Calculated properties

| compound | system | functional | remark | result |
|---|---|---|---|---|
| β-Si₃N₄(0001) surface with 6.0 NH₂ groups and 6.0 NH groups per nm² | etch step (*N)2(*NH)Ti(NH2) + HF(g) + H2O(g) → (*N)2(*NH)TiF + H2O(g) + NH3(g) (HF replacing NH2, with H2O as the proton's relay; Ti in place of the reacting Si atom), 1.50 nm² cell | HSE06-D3(BJ)//r²SCAN+rVV10 with a ωB97M-V cluster correction | r2SCAN+rVV10 missed its lab check on barriers; a higher saddle may lie on the way | overall barrier (largest rise from any state to a later one, desorption included) 0.74 eV |
| Ru(10-10) with 4.4 F per nm² on its terrace | etch step *RuF4 + *F → RuF5(g) (the Ru is an adatom, and takes F from the terrace), 0.92 nm² cell | r²SCAN+rVV10 | not checked against measurements; a structure isn't fully relaxed; its electronic state is in doubt; other bonds change too; r2SCAN+rVV10's magnetism here may be an artefact; the open-shell product is less sure | overall barrier (largest rise from any state to a later one, desorption included) 6.01 eV |
| amorphous HfO₂ with an unpassivated surface | etch step *OH + *OH → *O + H2O(g) (H2O forming from OH and a neighbouring OH; once the site has reacted with 2 HBr), 1.19 nm² cell | ωB97M-V//r²SCAN+rVV10 | not checked against measurements; a higher saddle may lie on the way; one patch of a glass that a learned potential made; the initial surface may have a lower form | overall barrier (largest rise from any state to a later one, desorption included) 1.78 eV |
| hydrogen diffusion from below toward the θ-CuAl₂(001) surface with Al termination | 1.4 H atoms/nm², from its most stable site 2.15 to 5 Å deep to that up to 2.15 Å deep | r²SCAN+rVV10 on rescaled rev-vdW-DF2 geometries | not checked against measurements | overall barrier (without zero-point energy) 0.31 eV |
| O diffusion into the Pt(111) surface | the most weakly bound atom of an adsorbed layer of 10.6 O atoms/nm² (5 per cell), with the others left on the surface, from its most stable site up to 2.15 Å deep to that 2.15 to 4.3 Å deep | r²SCAN+rVV10 on rescaled rev-vdW-DF2 geometries | not checked against measurements; the layer reconstructs the surface, and other reconstructions may be lower; the saddle leads to a state with a displaced host atom | overall barrier (without zero-point energy) 1.00 eV |
| out-diffusion of nitrogen at the stepped (211) surface of iridium | the most weakly bound atom of an adsorbed layer of 5.5 N atoms/nm² (4 per cell), with the others left on the surface, from its most stable site up to 2.15 Å deep to that on the surface | rev-vdW-DF2 | not checked against measurements | overall barrier (without zero-point energy) 0.36 eV; zero-point correction to the barrier -0.04 eV; rate prefactor (300 °C) 9.4e+12 s⁻¹ |
| (101) α-cristobalite SiO₂ bearing 4.9 NH₂ groups per nm² | etch step (*O)3Si(NH2) + HF(g) + HF(g) → (*O)2SiF(NH2) + *OH + HF(g) (HF breaking the Si-O back bond, with a second HF as the proton's relay), 1.63 nm² cell | HSE06-D3(BJ)//r²SCAN+rVV10 with a CCSD(T) cluster correction | r2SCAN+rVV10 missed its lab check on barriers; a better way to the gas may need less; a higher saddle may lie on the way; the surface is metastable, as it has a lower form | overall barrier (largest rise from any state to a later one, desorption included) 1.75 eV |
| outward migration of atomic sulfur at the silicon-terminated (101̄2) surface of TaSi₂ | 1.0 S atoms/nm², from its most stable site up to 2.15 Å deep to that on the surface | r²SCAN+rVV10 on rescaled rev-vdW-DF2 geometries | not checked against measurements; a host atom moved far off its site; metastable, as a structure with a displaced host atom lies over 1 eV lower; a lower route may have been missed | overall barrier (without zero-point energy) 0.65 eV |
| hydroxylated α-Al2O3(0001), with 15.3 bridging OH per nm² | reaction O-H* + CoCp(CO)2 → O-Co(CO)2* + CpH (first ligand exchange), 1.37 nm² cell | r²SCAN+rVV10 | this method missed its lab check on barriers; includes a rearrangement after desorption | overall barrier (largest rise from any state to a later one, desorption included) 2.66 eV |
| H migration (inward) at Al₃Ti(110) (Al termination) | the most weakly bound atom of an adsorbed layer of 10.0 H atoms/nm² (7 per cell), with the others left on the surface, from its most stable site on the surface to that up to 2.15 Å deep | BEEF-vdW on rescaled rev-vdW-DF2 geometries | not checked against measurements | overall barrier (without zero-point energy) 0.48 eV |
| (100) surface of HfF₄ | ligand transfer F* + HCOOH → HCOO* + HF, which hands HCOO to a top Hf atom (originally bonded to 6 F), 1.52 nm² cell | r²SCAN+rVV10 | this method missed its lab check on barriers; the product has a lower form | overall barrier (largest rise from any state to a later one, desorption included) 1.73 eV |
| subsurface C migration toward the (111) surface of Mo | 1.9 C atoms/nm², from its most stable site up to 2.15 Å deep to that on the surface | rev-vdW-DF2 | this method missed its lab check | overall barrier (without zero-point energy) 1.50 eV; zero-point correction to the barrier -0.03 eV; rate prefactor (300 °C) 8.1e+12 s⁻¹ |
| inward diffusion of B at the Si-terminated C49-TiSi2(021) surface | axes a < c < b, 1.2 B atoms/nm², from its most stable site on the surface to that up to 2.37 Å deep | BEEF-vdW on rescaled rev-vdW-DF2 geometries | not checked against measurements; the real surface would probably be partly covered by its own adatoms; the saddle leads to a state with a displaced host atom | overall barrier (without zero-point energy) 1.46 eV |
| outward migration of atomic nitrogen at the silicon-terminated (021) surface of ZrSi₂ | axes c < a < b, the most weakly bound atom of an adsorbed layer of 4.9 N atoms/nm² (3 per cell), with the others left on the surface, from its most stable site 2.58 to 5.16 Å deep to that up to 2.58 Å deep | RPBE on rescaled rev-vdW-DF2 geometries | not checked against measurements; a lower route may have been missed | overall barrier (without zero-point energy) 0.53 eV |
| hydroxylated anatase TiO₂(001) surface with a terminal OH density of 4.7 nm⁻² | reaction O-H* + MoO2Cl2 → O-MoO2Cl* + HCl (first ligand exchange), 1.28 nm² cell | ωB97M-V//r²SCAN+rVV10 | r2SCAN+rVV10 missed its lab check on barriers; a more strongly bound state lies off this path; the path ends above the lowest product, and the step's own rise may be far lower | overall barrier (largest rise from any state to a later one, desorption included) 0.71 eV |
| Ge(110) with a monolayer of H (one on each outermost Ge atom) | etch step (*Ge)(*GeH)2Ge• + CF3I(g) → (*Ge)(*GeH)2GeI + CF3(g) (the dangling bond taking I from CF3I), 1.36 nm² cell | HSE06-D3(BJ)//r²SCAN+rVV10 with a ωB97M-V cluster correction | r2SCAN+rVV10 missed its lab check on barriers; no saddle was found; semilocal DFT tends to lower or remove radicals' barriers; the barrier from the intact adsorbed state is unknown | overall barrier (largest rise from any state to a later one, desorption included) 0.12 eV |
| amorphous InGaZnO₄ with 6.9 OH groups per square nanometer | reaction O-Zr(C5H5)(NMe2)2* + H2O → O-Zr(C5H5)(NMe2)(OH)* + HNMe2 (co-reactant's ligand exchange; following O-H* + ZrCp(NMe2)3 → O-Zr(C5H5)(NMe2)2* + HNMe2; the grafted Zr is bonded to two O of the surface), 1.16 nm² cell | r²SCAN+rVV10 | this method missed its lab check on barriers; a higher saddle may lie on the way; a lower path may exist; one patch of a glass that a learned potential made; the path ends above the lowest product, and the step's own rise may be far lower; the saddle may be that of another motion | overall barrier (largest rise from any state to a later one, desorption included) 1.71 eV |
| bulkward diffusion of H at tetragonal-phase MoSi₂(110) (Mo/Si termination) | 1.9 H atoms/nm², from its most stable site up to 2.15 Å deep to that 2.15 to 4.3 Å deep | rev-vdW-DF2 | not checked against measurements | overall barrier (without zero-point energy) 0.58 eV; zero-point correction to the barrier 0 eV; rate prefactor (300 °C) 8.7e+12 s⁻¹ |
| hydroxylated β-Ga2O3(010), with 5.8 terminal OH and 5.8 bridging OH per nm² | reaction O-H* + Ga(acac)3 → O-Ga(acac)2* + Hacac (first ligand exchange), 1.37 nm² cell | r²SCAN+rVV10 | this method missed its lab check on barriers; the path ends above the lowest product, and the step's own rise may be far lower | overall barrier (largest rise from any state to a later one, desorption included) 1.45 eV |
| outward diffusion of F at the W(100) surface | 1.2 F atoms/nm², from its most stable site up to 2.15 Å deep to that on the surface | BEEF-vdW on rescaled rev-vdW-DF2 geometries | not checked against measurements | overall barrier (without zero-point energy) 0.34 eV |
| (111) surface of CaF₂ | ligand transfer F* + Hhfac → hfac* + HF, which hands hfac to a top Ca atom (originally bonded to 7 F), 1.52 nm² cell | rev-vdW-DF2//r²SCAN+rVV10 | r2SCAN+rVV10 missed its lab check on barriers; a higher saddle may lie on the way; a lower path may exist; no saddle was found | overall barrier (largest rise from any state to a later one, desorption included) 0.95 eV |
| outward diffusion of C at the Al/Ru-terminated RuAl(110) surface | 1.3 C atoms/nm², from its most stable site up to 2.15 Å deep to that on the surface | RPBE on rescaled rev-vdW-DF2 geometries | not checked against measurements | overall barrier (without zero-point energy) 0.56 eV |
| fluorinated bixbyite In2O3(111), with 3.4 F per nm² | ligand transfer F* + Hacac → acac* + HF, which hands acac to a top In atom (originally bonded to 3 O and 3 F), 1.78 nm² cell | RPBE//r²SCAN+rVV10 | r2SCAN+rVV10 missed its lab check on barriers; a barrierless path may exist; a higher saddle may lie on the way; a more strongly bound state lies off this path; no saddle was found; the barrier may be largely the molecule's release from another site; the ligand ends on another atom; the reagent may bind far more strongly at the surface's O | overall barrier (largest rise from any state to a later one, desorption included) 0.62 eV |
| H diffusion into the Cu(100) surface | the most weakly bound atom of an adsorbed layer of 15.4 H atoms/nm² (9 per cell), with the others left on the surface, from its most stable site up to 2.15 Å deep to that 2.15 to 4.3 Å deep | r²SCAN+rVV10 on rescaled rev-vdW-DF2 geometries | not checked against measurements; a host atom moved far off its site; metastable, as a structure with another adatom moved lies lower; the saddle leads to a state with another adatom moved | overall barrier (without zero-point energy) 0.59 eV |
| unpassivated GaP(110) surface | etch step (*P)2(*PBr)GaBr → the surface without it + GaBr(g) (GaBr leaving; once the site has reacted with 1 Br2), 1.25 nm² cell | r²SCAN+rVV10 | not checked against measurements; a spin crossing wasn't calculated; it's only for a move to another site; the saddle may be that of another motion | overall barrier (largest rise from any state to a later one, desorption included) 3.17 eV |
| outward migration of atomic hydrogen at the aluminum-terminated (100) surface of NiAl | 1.5 H atoms/nm², from its most stable site up to 2.15 Å deep to that on the surface | BEEF-vdW on rescaled rev-vdW-DF2 geometries | not checked against measurements | overall barrier (without zero-point energy) 0.08 eV |
| (111) surface of rhodium carrying 4.0 Br per nm² on the terrace | etch step *RhBr2 + *Br → RhBr3(g) (the Rh is an adatom, and takes Br from the terrace), 0.99 nm² cell | r²SCAN+rVV10 | not checked against measurements; a higher saddle may lie on the way; r2SCAN+rVV10's magnetism here may be an artefact; the open-shell product is less sure; the saddle may be that of another motion | overall barrier (largest rise from any state to a later one, desorption included) 5.41 eV |
| ScF₃(100) (6-fold coordinated site) | ligand transfer F* + SiCl2(CH3)2 → Cl* + SiFCl(CH3)2, which hands Cl to a top Sc atom (originally bonded to 6 F), 1.62 nm² cell | HSE06-D3(BJ)//r²SCAN+rVV10 | r2SCAN+rVV10 missed its lab check on barriers; a lower path may exist; a more strongly bound state lies off this path; other bonds change too; the barrier may be largely the molecule's release from another site; the saddle covers only part of the step | overall barrier (largest rise from any state to a later one, desorption included) 1.00 eV |
| out-diffusion of N at the ferromagnetically ordered Ni(111) surface | 2.1 N atoms/nm², from its most stable site 2.15 to 4.3 Å deep to that up to 2.15 Å deep | BEEF-vdW on rescaled rev-vdW-DF2 geometries | the same calculation in rev-vdW-DF2 missed its lab check | overall barrier (without zero-point energy) 1.51 eV |
| clean (1̄11) facet of m-ZrO₂ | etch step *OH + *OH → *O + H2O(g) (H2O forming from OH and a neighbouring OH; once the site has reacted with 2 HCl), 1.33 nm² cell | rev-vdW-DF2//r²SCAN+rVV10 | not checked against measurements; a better way to the gas may need less; the initial surface may have a lower form | overall barrier (largest rise from any state to a later one, desorption included) 2.58 eV |
| (1̄11) surface of β-ZrF₄ | ligand transfer F* + Al(C2H5)3 → C2H5* + AlF(C2H5)2, which hands C2H5 to a top Zr atom (originally bonded to 6 F), 1.80 nm² cell | rev-vdW-DF2//r²SCAN+rVV10 | r2SCAN+rVV10 missed its lab check on barriers; a higher saddle may lie on the way; a lower path may exist; a more strongly bound state lies off this path | overall barrier (largest rise from any state to a later one, desorption included) 0.95 eV |
| O in-diffusion at the N-terminated ε-TaN(101̄1) surface | the most weakly bound atom of an adsorbed layer of 4.8 O atoms/nm² (4 per cell), with the others left on the surface, from its most stable site on the surface to that up to 2.15 Å deep | r²SCAN+rVV10 on rescaled rev-vdW-DF2 geometries | not checked against measurements; the saddle leads to a state with a displaced host atom; the saddle leads to a state with another adatom moved | overall barrier (without zero-point energy) 3.33 eV |